Q: What does HSEsol give for a neutral O vacancy (site 1 of 2) in MgV2HfO6 (R3) (40-atom cell)?
A: The theoretical electronic gap between occupied and empty levels is 0.927 eV, the total spin magnetic moment of the cell is 16 Bohr magnetons and the maximum local spin moment is 1.696 Bohr magnetons.

Q: What does PBEsol give for a (11-20)-oriented O3-sodium titanium disulfide surface (13.9 Å thick)?
A: The work function Φ is 3.64 eV.

Q: What does vdW-DF-C09 give for Al substituting for Sn (next to 5 Se and 1 Te) in Sn2Se3Te (Pm) (1 in 8) (remark: doubtful: it includes the strain energy of another functional's geometry)?
A: The ΔE_sub is -0.78 eV.

Q: What does PBEsol+D3(BJ) give for substitutional P on the O site (P(O)) (site 2 of 3) in huntite CaMg3C4O12 (1-in-24 replacement)?
A: The total spin magnetic moment of the cell is 1 Bohr magnetons and the maximum local spin moment is 0.722 Bohr magnetons.